DFT results

At the HSE06 level, Li2Mg5N4 (space group I-42m) shows a calculated least direct gap of 3.17 eV.